First-principles data

With r²SCAN, we obtain for Ru3PdAl4 (Pmmm) a plasma energy ħω_p of 5.22 eV, a root mean square (RMS) electron velocity on the Fermi surface of 5.53 ×10⁵ m/s, a λ × ρ_0 of 12.2 ×10⁻¹⁶ Ω m², an ω_p,min of 4.66 eV, a plasma frequency along the direction where it is highest of 5.69 eV and a ρλ product along the best axis of 10.8 ×10⁻¹⁶ Ω m².